Li2CsSb (Pmmn) by PET-OMat-S (machine-learned potential) → formation energy -0.57 eV atom⁻¹
MoCoMn2O6 (R3) by r2SCAN-L (remark: doubtful: it includes the strain energy of another functional's geometry) → formation energy -1.68 eV atom⁻¹
Ga3CuPt2Mg3 (P-62m) by r2SCAN+SOC → formation energy -0.52 eV atom⁻¹
Ga4Si3GeTe4 (Cm) by optB86b-vdW (remark: doubtful: it includes the strain energy of another functional's geometry) → formation energy -0.19 eV atom⁻¹
LiSc2NbO6 (R3) by DFT-PBEsol → formation energy -3.10 eV atom⁻¹
VLiTe2 (P63/mmc) by MS-B86bl → formation energy -0.54 eV atom⁻¹
V2Hf2CN3 (Cmmm) by DFT-PBEsol → formation energy -1.29 eV atom⁻¹
HfNbSnS6 (R3) by DFT (r2SCAN) (remark: doubtful: it includes the strain energy of another functional's geometry) → formation energy -1.10 eV atom⁻¹
AlInPt2Ag4 (P-6m2) by DFT-PBEsol → formation energy -0.17 eV atom⁻¹
GeSn5C2 (Pmm2) by PET-MAD-S 1.6 (machine-learned potential) → formation energy 0.60 eV atom⁻¹
NaRhS2 (P-3m1) by DFT (r2SCAN) → formation energy -0.96 eV atom⁻¹
Al2In3AsSb4 (R3m) by DFT (r2SCAN) → formation energy -0.27 eV atom⁻¹
ZnNiLa (P4/nmm) by DFT (LDA) (remark: doubtful: it includes the strain energy of another functional's geometry) → formation energy -0.26 eV atom⁻¹
Sn2ZrHfS8 (C2/m) by r2SCAN+D3(BJ)-ATM+SOC (remark: doubtful: it includes the strain energy of another functional's geometry) → formation energy -1.16 eV atom⁻¹
GaPdCaBa (R3m) by DFT-PBEsol → formation energy -0.52 eV atom⁻¹
Si3As4 (P63/m) by PET-OMat-S (machine-learned potential) → formation energy 0.21 eV atom⁻¹
Al7N4Sb3 (R3m) by r2SCAN+rVV10 (remark: doubtful: it includes the strain energy of another functional's geometry) → formation energy -0.74 eV atom⁻¹
AlAg2 (Cm) by hybrid DFT (HSE06) → formation energy -0.07 eV atom⁻¹
Rb2Cd2SSe2 (C2/m) by PET-OMAD-S (machine-learned potential) → formation energy -0.87 eV atom⁻¹
Nb2YGe2 (I4/mmm) by PET-OMat-S (machine-learned potential) → formation energy -0.61 eV atom⁻¹
W2P (I4/mcm) by RPA@r2SCAN (remark: doubtful: it includes the strain energy of another functional's geometry) → formation energy -0.01 eV atom⁻¹
Y3Si2N3O4 (I-4m2) by r2SCAN+D3(BJ)-ATM (remark: doubtful: it includes the strain energy of another functional's geometry) → formation energy -2.56 eV atom⁻¹
CdZn2Mg3Cl6 (C2/m) by DFT (r2SCAN) (remark: doubtful: it relaxed to a cell whose proportions differ from the given one's by over 8%) → formation energy -1.37 eV atom⁻¹
ZrRb2I6 (Fm-3m) by PET-MAD-S 1.6 (machine-learned potential) → formation energy -1.57 eV atom⁻¹
YLuMg (I4mm) by hybrid DFT (HSE06) → formation energy -0.06 eV atom⁻¹
Sc3Se2Te2 (C2/m) by hybrid DFT (HSE06) → formation energy -1.67 eV atom⁻¹
HgAg2GeTe4 (I-4) by DFT (r2SCAN) → formation energy -0.13 eV atom⁻¹
NbScS4 (P2/c) by r2SCAN+SOC → formation energy -1.40 eV atom⁻¹
VTaCN (P63mc) by r2SCAN+SOC → formation energy -0.93 eV atom⁻¹
Hg3MgO4 (P-43m) by DFT (r2SCAN) → formation energy -0.87 eV atom⁻¹
TaPtGa (P63/mmc) by hybrid DFT (HSE06) → formation energy -0.65 eV atom⁻¹
Mo4Sr2Si3GeC2 (I4mm) by rev-vdW-DF2 (remark: doubtful: it includes the strain energy of another functional's geometry) → formation energy -0.25 eV atom⁻¹